First-principles data

When hexagonal InMnO₃ (space group P6₃/mmc) is calculated with PBE, the density of states within about 0.2 eV of the Fermi energy is 0.173 states/eV per atom and the spin polarisation of the electronic states near the Fermi level is 36.21 %.
When cubic Ni₃GaC (space group Pm-3m) is calculated with r2SCAN, the density of states within about 0.2 eV of the Fermi energy is 0.413 states/eV per atom.
We ran PBEsol on cubic elpasolite Rb₂KVF₆ and found that its density of states within about 0.2 eV of the Fermi energy is 0.755 states/eV per atom and its spin polarisation of the electronic states near the Fermi level is 100 %.
When trigonal Ta₂Si₃C₅ (space group P3m1) (uniaxial strain ∥ [0001]: +0.75%) is calculated with PBE, the density of states within about 0.2 eV of the Fermi energy is 0.226 states/eV per atom, the elastic strain energy is 0.779 meV atom⁻¹ and the σ_uniaxial (tensile > 0) is 2.723 GPa.